Computed values

amorphous In-Zn mixed oxide with a molar In-to-Zn ratio of 1:1, O atom (of those within 4 Å) whose 1s level changes most at an O vacancy (charge 0)
functional: r2SCAN with half a core hole
remark: such values missed their lab check; a learned potential made the glass; some sites may ionize in a larger cell; some sites aren't minima in HSE06; some sites include a lasting rearrangement of the glass
average O K-edge NEXAFS onset energy (7 sites each bonded to 1 In and 3 Zn, 0.25 Mb cross-section criterion, 1 eV broadening, aligned using the experimental ZnO peak): 531.56 eV
center of gravity of the O K-edge absorption from 528 to 548 eV (mean of 25 sites, 1 eV broadening, energy scale calibrated to the measured ZnO peak): 538.44 eV
centroid energy Ec of the O K-edge X-ray absorption spectrum (integration window 528–548 eV, 1 eV broadening, measured ZnO peak as energy calibrant, smallest value for 25 sites): 537.98 eV
center of gravity of the O K-edge absorption spectrum between 528 and 548 eV (broadened by 1 eV, calibrated against the measured peak of ZnO, highest of 25 sites): 538.97 eV
1σ spread of the O K-edge absorption centroid over 25 sites: 0.27 eV
E_centroid (O K-edge XAS, 528–548 eV, 1 eV broadening, calibrated to expt. ZnO peak, avg. of the 10 sites bonded to 2 In + 2 Zn): 538.34 eV

a single Co adatom at a B step (with a triangular microfacet) of Au(111)
functional: transition-state theory on r2SCAN+rVV10
remark: this method missed its lab check on barriers
k_edge per path for hopping along the step foot (T = 25 °C): 4.2e+06 s⁻¹
k_edge per path for hopping along the step foot (T = 100 °C): 6.1e+07 s⁻¹
k_edge per path for hopping along the step foot (T = 250 °C): 1.3e+09 s⁻¹
k_edge per path for hopping along the step foot (T = 400 °C): 7.1e+09 s⁻¹

gaseous TeMeBr, name: bromo(methyl)tellurium
functional: binary-encounter-Bethe (BEB) theory on G0W0 levels//ωB97X-D3(BJ)
remark: not checked against measurements
electron-impact TICS at 70 eV: 13.2 Å²
electron-impact TICS at 100 eV: 12.2 Å²
electron-impact TICS at 200 eV: 8.94 Å²
electron-impact TICS at 500 eV: 4.95 Å²
electron-impact TICS at 1000 eV: 2.93 Å²

amorphous In-Ga-Zn oxide (In:Ga:Zn = 1:2:1), O atom (bonded to 1 In, 2 Ga and 1 Zn; 2.94 Å from the defect) at an O vacancy (charge 0; the missing O was bonded to 1 In and 2 Ga; nearest metals Ga at 1.5 Å, Ga at 1.6 Å, In at 2.3 Å, Zn at 2.9 Å and Zn at 2.9 Å)
functional: HSE06 on r2SCAN geometries
remark: such values missed their lab check; a learned potential made the glass
C_Q (e²qQ/h) of ¹⁷O: 3.44 MHz

the reaction HCOOH* → CHOH* + O* on Ir(111) precovered with 3.1 acac per nm², 1.61 nm² cell, acac: acetylacetonate
functional: optB88-vdW//rev-vdW-DF2
remark: the same calculation in rev-vdW-DF2 missed its lab check on clean surfaces' barriers; the layer has a lower arrangement that the search missed; counts from the reactant's rearranged layer; the top may be too high, as its layer is in a higher form than the reactant's; the search may have missed a lower arrangement of the layer
TS energy vs. gas-phase reactant: 1.11 eV

gaseous GaMe(nPr), name: methyl(propyl)gallium
functional: binary-encounter-Bethe (BEB) theory on G0W0 levels//ωB97X-D3(BJ)
remark: not checked against measurements
energy of the electron-impact ionisation cross-section maximum: 70 eV

Ta(110) (clean surface), surface Ta atom (bonded to H and 10 Ta; level with the adsorbate-free surface's top heavy atom; one of 2 alike) beside the adsorbed product of the step NH2* → NH* + H* (earlier: NH2 is adsorbed alone), coverage 0.81 × 10¹⁴ cm⁻²
functional: r2SCAN on r2SCAN+rVV10 geometries
remark: the product may have lower forms
Bader charge on Ta in the ground state: 0.09 e
Bader atomic charge q(Ta) in the core-hole final state, hole charge counted: -0.61 e
difference between the highest and lowest initial-state Ta 4f7/2 shifts of like atoms: 0.10 eV

Co(0001) (clean surface), surface Co atom (bonded to 9 Co, and to Al of the adsorbate; level with the adsorbate-free surface's top heavy atom; one of 3 alike) beside the adsorbed product of the step AlMe3 → AlMe2* + Me*, coverage 1.19 × 10¹⁴ cm⁻²
functional: RPBE ΔSCF on r2SCAN+rVV10 geometries
remark: its lab check passed, but had no case like this; its calibration, in a metal, may not carry over; the product may have lower forms; about the mean of a spin-split line
Co 2p3/2 core-level binding energy relative to EF (calibrated against one experimental peak): 778.16 eV

ceria (CeO2), vacancy on the oxygen sublattice, charge state +2
functional: r²SCAN
mean QTAIM charge q(O) of 6 atoms 2.5 Å from the centre of the defect: -1.22 e
mean QTAIM charge q(Ce) of 4 atoms 2.5 Å from the centre of the defect: 2.37 e
mean QTAIM charge q(O) of 6 atoms 3.9 Å from the centre of the defect: -1.19 e
mean QTAIM charge q(Ce) of 8 atoms 4.5 Å from the centre of the defect: 2.40 e

HCOOH(ads) → CHOH(ads) + O(ads) on Me-amd-precovered (2.4 nm⁻²) Ru(10-15), 1.69 nm² cell, Me-amd: N,N'-dimethylacetamidinate
functional: RPBE//rev-vdW-DF2
remark: any barrier to entering the layer is left out
TS energy vs. gas-phase reactant: 1.51 eV

amorphous In-Ga-Zn oxide (In:Ga:Zn = 4:2:3), O atom (bonded to 2 In, 1 Ga and 1 Zn; 3.57 Å from the defect) at an O vacancy (charge +2; the missing O was bonded to 1 In, 1 Ga and 1 Zn; nearest metals In at 2.3 Å, Zn at 2.7 Å, Zn at 2.7 Å, Ga at 3.2 Å and Ga at 3.4 Å)
functional: LAK on r2SCAN geometries
remark: such values missed their lab check; a learned potential made the glass; includes a lasting rearrangement of the glass
C_Q (e²qQ/h) of ¹⁷O: 3.06 MHz

Si3N4 on Si(001), N atom (bonded to 2 Si at 1.66 to 1.67 Å with an angle of 128°; 2.5 Å from the defect's centre; 0.3 Å into the amorphous Si3N4 from the interface) at interstitial H (charge -1; 0.8 Å into the Si from the interface) in a stack
functional: HSE06
remark: one small model of the interface
N IAO charge (ground state): -1.16 e

Pca2₁ HfO2 with 6.25% La on cation sites, compensated by vacancies on 1.56% of O sites, (111) film, -2% biaxial strain, Hf30La2O63 SQS cell, homogeneous polarization switching with polar and spacer layers interchanged
functional: PBEsol
remark: not checked against measurements
energy barrier to polarisation reversal, ΔEb: 60.5 meV per formula unit
ΔE between final and initial polarization states, E_final − E_initial, with dopants kept on their original sites: 31.0 meV per formula unit
switched charge density along c divided by two (Ps): 52.3 μC/cm2

Nb on Zr's site in amorphous Ru50Zr50, mean over sites
functional: RPBE on r2SCAN geometries
remark: not checked against measurements; a learned potential made the glass; only 1 site gave a value
ΔE_sub, reference: bulk Nb, bulk Zr: 0.66 eV

m-HfO2, scandium substituting for hafnium paired with yttrium substituting for hafnium, charge -1, spin 1/2, about C1 symmetry, nucleus: Hf with 7 O at 2.03 to 2.22 Å, 2.22 Å from the atom with the most spin
functional: HSE06
remark: this charge is never the stable one; the isotropic part lacks core polarization
¹⁷⁷Hf A-tensor eigenvalue of smallest magnitude: -13.7 MHz
¹⁷⁷Hf principal hyperfine coupling constant (middle by magnitude): -14.5 MHz
¹⁷⁷Hf principal hyperfine coupling constant (largest in magnitude): -16.1 MHz

4H-SiC (P63mc), vanadium (V, which isn't a vacancy) on Si's site next to interstitial C, 4H polytype, charge +1, spin 1, on the quasi-cubic site of Si, about C3v symmetry, nucleus: Si with 4 C at 1.86 to 1.92 Å, 3.93 Å from the atom with the most spin, mean of 3 alike
functional: r2SCAN on HSE06 geometries
remark: the ground state is unsure; the isotropic part lacks core polarization
isotropic part of the ²⁹Si hyperfine tensor: -14.9 MHz
b(²⁹Si) (A∥ = a + 2b): -1.76 MHz